- rhombohedral Y7ScO12 (R-3), temperature: 300: HSE06 lattice thermal conductivity along c at 300 K by the Boltzmann equation in HSE06 11.10 W/(m K)
- trigonal CaAl2CO2 (P-3m1): r²SCAN net magnetic moment 0.00 μB/atom